Calculated properties

At the RPBE level, diffusion of the pair of substitutional Mg and a vacancy on Si sites along the (211) twin boundary in C11b WSi2 (remark: not checked against measurements) shows an activation energy for migration along [1-20] of 1.92 eV, an activation energy for migration along [21-5] of 1.92 eV and a migration barrier along the easiest direction, referenced to bulk of 1.15 eV.
At the rev-vdW-DF2 level, the band of the symmetric C-H stretch of CH3 bonded to Si (3 modes per cell) at the reacting site before the step O-SiMe3* + [AlMe2(OiPr)]2 → O-Al2Me3(OiPr)2* + SiMe4 (earlier: SiMe3(NMe2) binds at O-H and loses NMe2 as HNMe2) on OH-terminated α-cristobalite SiO2(101) with 4.9 single Si-OH groups per nm² (1.6 nm² surface cell) shows a mean length of the bonds involved in the stretch of 1.103 Å.